DFT results

tetragonal CdZn$_2$S$_3$ [I$\bar{4}$m2, No. 119] by DSH => computed smallest direct gap 3.234 eV
tetragonal LiSrAs [P4/nmm, No. 129] by HISS+SOC => elastic constant C33 58.10 GPa, elastic constant C44 34.85 GPa, Poisson's ratio (Hill average) 0.205, longitudinal speed of sound in a polycrystal 4.620 km/s, transverse speed of sound in a polycrystal 2.815 km/s, elastic Debye temperature 324.5 K
orthorhombic Ag$_2$SnTe$_3$ [Imm2, No. 44] by DFT-r2SCAN (remark: metallic, and in good metals electrons carry most of the heat; the lattice part leaves out scattering by electrons, so may be too high) => lowest optical phonon at the zone centre (negative if imaginary) 21.28 cm⁻¹, mean lattice thermal conductivity at 300 K 1.179 W/(m K), mean lattice thermal conductivity at 300 K with a single isotope of each element 1.183 W/(m K)
monoclinic Al$_3$GaS$_4$Se$_2$ [Cm, No. 8] by LAK (remark: doubtful: it includes the strain energy of another functional's geometry) => formation energy -1.09 eV/atom
orthorhombic K$_2$MgBrClI$_2$ [Immm, No. 71] by DFT-HSE06 => mean distance from Br to its 2 nearest neighbours 2.681 Å
monoclinic KGeH$_3$ (potassium germyl) [P2$_1$/m, No. 11] by SG4 => bulk modulus 12 GPa
tetragonal LiCd$_2$InSe$_4$ [I$\bar{4}$2m, No. 121] by DFT-PBEsol => formation energy -0.71 eV/atom
monoclinic Na$_2$LaBiTeS$_3$ [Pm, No. 6], +0.5% uniaxial strain along [001] by DFT-r2SCAN (remark: without LO-TO splitting) => highest zone-center phonon frequency 247 cm-1
FrNS3 [R3m] by DFT-r2SCAN => lattice constant a 7.374 Å, lattice constant c 9.705 Å, density 3.631 g/cm³, mean distance to the nearest neighbour 2.046 Å
TiPt2Se6 [P-3m1], at 8 GPa by rVV10 => volume 19.9 Å³/atom
cubic AuAg [Fd$\bar{3}$m, No. 227] by TM (remark: doubtful: it includes the strain energy of another functional's geometry) => formation energy -0.04 eV/atom; vs measured: Ag0.5Au0.5 (alloy, Fm-3m): formation enthalpy = -0.95 kcal/mol (solid solution)
cubic BeZn$_3$Te$_4$ [P$\bar{4}$3m, No. 215], -3% biaxial strain in the (001) plane by CAM-B3LYP => computed smallest direct gap 5.059 eV
tetragonal MgAu$_2$GeO$_4$ [I$\bar{4}$, No. 82] by MACE-MPA-0 (machine-learned potential) => lowest optical phonon at the zone centre (negative if imaginary) -94.88 cm⁻¹
AlB2-type niobium diboride [P6/mmm, No. 191], -0.8% biaxial strain in the (10-10) plane by DFT-r2SCAN => volume 9.1 Å³/atom
tetragonal ZrHf$_2$CuN [P4/mmm, No. 123] by r2SCAN+SOC => volume 16.7 Å³/atom
orthorhombic BaCaZnP$_2$ [Cmc2$_1$, No. 36] by PET-OMat-S (machine-learned potential) => lowest optical phonon at the zone centre (negative if imaginary) 67.17 cm⁻¹, mean lattice thermal conductivity at 300 K 2.099 W/(m K), mean lattice thermal conductivity at 300 K with a single isotope of each element 2.113 W/(m K)
Zr3TaN [Pm-3m] by PET-OMAD-S (machine-learned potential) => volume 17.6 Å³/atom
orthorhombic VRuPdAu [Pmmm, No. 47] by DFT-PBEsol => density of states within about 0.2 eV of the Fermi level 0.863 states/eV per atom, mean Fermi velocity 2.757 10⁵ m/s, spin polarisation near the Fermi level 51.12 %, shear modulus (Hill average) 112.1 GPa, Young's modulus (Hill average) 290.5 GPa, largest spin moment on one atom 0.691 μB
Pd2InSn [P4/mmm], on the lattice of Pd2InAl by DFT-HSE06 => density of states within about 0.2 eV of the Fermi level 0.224 states/eV per atom
tetragonal Ti$_2$Nb$_2$C$_3$ [I4/mmm, No. 139], on the lattice of Ti2W2C3 by vdW-DF-cx => density of states within about 0.2 eV of the Fermi level 0.566 states/eV per atom
WGeSi [F222] by LAK => formation energy 0.19 eV/atom
tetragonal CsMgAgTe$_2$ [I$\bar{4}$m2, No. 119] by DFT-r2SCAN => mean electron effective mass 0.20 m_e
rhombohedral Rb$_4$ZnP$_2$ [R$\bar{3}$m, No. 166] by DFT-PBEsol => elastic Debye temperature 159.0 K
ZnTlInSnP4 [I-4] by r2SCAN+rVV10 => formation energy -0.17 eV/atom